Calculated properties

Task: estimate the DFT (PBEsol) result for Se substituting for Br (2-fold site) in CsBr3 (R-3m) (1 in 24).
Answer: net spin magnetic moment per cell 1 μB and largest single-site spin moment (m_max) 0.468 μB

Q: What does rVV10 give for Ta on the Re site (Ta_Re) in Nb2ReSe8W (#25) (1 out of 4) (remark: doubtful)?
A: The net spin magnetic moment per cell is 0.000 μB.

Task: estimate the r2SCAN meta-GGA result for Re on the Sb site (Re_Sb) (site 2 of 3) in SbTe (#164) (1 out of 18) (remark: doubtful).
Answer: net spin magnetic moment per cell 0.500 μB and largest single-site spin moment (m_max) 0.282 μB

Q: What does r2SCAN+D3(BJ)-ATM give for Al substituting for Si in CaMoSiO5 (C2/c) (1 in 4)?
A: The net spin magnetic moment per cell is 7 μB and the largest single-site spin moment (m_max) is 1.087 μB.

Task: estimate the r2SCAN+D3(BJ)-ATM result for As on the Se site (As_Se) (site 2 of 3) in Cs2La2SSe3 (#156) (8.33% As doping).
Answer: net spin magnetic moment per cell 1 μB and largest single-site spin moment (m_max) 0.557 μB

Task: estimate the r2SCAN+D4 result for the neutral P self-interstitial (P_i) in Al7As5P2 (#119) (70-atom supercell).
Answer: net spin magnetic moment per cell 1 μB and largest single-site spin moment (m_max) 0.282 μB

Q: What does rVV10 give for neutral H in an interstitial position (H_i) in Cl6LiOs (#12) (32-atom supercell) (remark: doubtful)?
A: The net spin magnetic moment per cell is 0.068 μB and the largest single-site spin moment (m_max) is 1.565 μB.

Q: What does HISS give for a neutral Se vacancy (V_Se) in MnRbSe2 (#119) (36-atom supercell)?
A: The net spin magnetic moment per cell is 38 μB and the largest single-site spin moment (m_max) is 4.417 μB.

Task: estimate the vdW-DF2 result for a neutral B vacancy (V_B) in AgBGeO4 (#82) (28-atom supercell) (remark: doubtful: the moment doesn't fit the electron count, so bands are partly filled on this k-mesh).
Answer: net spin magnetic moment per cell 1.199 μB and largest single-site spin moment (m_max) 0.144 μB

Q: What does DFT (PBEsol) give for Ta on the Ag site (Ta_Ag) in AgAlS2 (#156) (1 out of 9) (remark: doubtful: the moment doesn't fit the electron count, so bands are partly filled on this k-mesh)?
A: The net spin magnetic moment per cell is 1.848 μB and the largest single-site spin moment (m_max) is 0.644 μB.

Task: estimate the DFT (PBEsol) result for a neutral Br vacancy (V_Br) (site 1 of 2) in Br6K2SnSr (#146) (30-atom supercell).
Answer: net spin magnetic moment per cell 1 μB and largest single-site spin moment (m_max) 0.326 μB

Task: estimate the optB86b-vdW result for Ni on the Zr site (Ni_Zr) in t-O2Zr (1 out of 8).
Answer: net spin magnetic moment per cell 3.978 μB and largest single-site spin moment (m_max) 1.968 μB

Task: estimate the DFT (PBEsol) result for In substituting for Zn (site 5 of 7) in CdZn7Te8 (P3m1) (1 in 21) (remark: doubtful).
Answer: net spin magnetic moment per cell 0.290 μB and largest single-site spin moment (m_max) 0.066 μB

Task: estimate the DFT (PBEsol) result for Ge on the P site (Ge_P) (site 2 of 2) in LiO7P2Ti (#4) (1 out of 8).
Answer: net spin magnetic moment per cell 3 μB and largest single-site spin moment (m_max) 0.643 μB

Task: estimate the TASK result for Bi on the Te site (Bi_Te) (next to 2 Sb and 1 Y) in K2SbTe4Y (#10) (1 out of 16).
Answer: net spin magnetic moment per cell 0.988 μB and largest single-site spin moment (m_max) 0.160 μB

Q: What does BLYP give for Na on the Ta site (Na_Ta) in M'-O4TaY (#13) (12.5% Na doping)?
A: The net spin magnetic moment per cell is 4 μB and the largest single-site spin moment (m_max) is 0.642 μB.

Q: What does TASK give for Hg on the Ga site (Hg_Ga) in GaIn3Se4 (#25) (1 out of 4) (remark: doubtful: the moment doesn't fit the electron count, so bands are partly filled on this k-mesh)?
A: The net spin magnetic moment per cell is 0.555 μB and the largest single-site spin moment (m_max) is 0.029 μB.

Q: What does DFT (PBEsol) give for Ti on the Y site (Ti_Y) (site 2 of 2) in CaO6Y2Zr (#146) (1 out of 8)?
A: The net spin magnetic moment per cell is 1 μB and the largest single-site spin moment (m_max) is 0.623 μB.

Task: estimate the TASK result for Au substituting for Si in orthorhombic MgSiN2 (Pna21) (6.25% Au).
Answer: net spin magnetic moment per cell 3 μB and largest single-site spin moment (m_max) 0.783 μB

Q: What does HSE06 hybrid DFT give for P on the Si site (P_Si) (site 3 of 6) in GeSi6Sn3 (#8) (1 out of 18) (remark: doubtful)?
A: The net spin magnetic moment per cell is 0.500 μB and the largest single-site spin moment (m_max) is 0.035 μB.

Q: What does DFT-LDA give for Au on the Al site (Au_Al) in AlN (#216) (1 out of 16)?
A: The net spin magnetic moment per cell is 2 μB and the largest single-site spin moment (m_max) is 0.481 μB.

Task: estimate the DFT (PBEsol) result for a neutral C vacancy (V_C) in C4CoCsO4 (#82) (40-atom supercell).
Answer: net spin magnetic moment per cell 2 μB and largest single-site spin moment (m_max) 1.093 μB

Task: estimate the r2SCAN meta-GGA result for a neutral Cd vacancy (next to 4 S and 2 Se) in Cd3ZnS2Se2 (Amm2) (32-atom cell) (remark: doubtful: the moment doesn't fit the electron count, so bands are partly filled on this k-mesh).
Answer: net spin magnetic moment per cell 0.905 μB and largest single-site spin moment (m_max) 0.231 μB

Task: estimate the r2SCAN meta-GGA result for As substituting for O in Ba3NiN2O (P4/mmm) (1 in 4).
Answer: net spin magnetic moment per cell 7 μB and largest single-site spin moment (m_max) 0.991 μB